Calculations on GeSi₁₃ (R3m) (uniaxial strain ε = -2% along [11̄00]) with GFN1-xTB (tight binding) yield an energy relative to the unstrained cell of 3.417 meV/atom and a uniaxial stress, positive in tension of -2.470 GPa.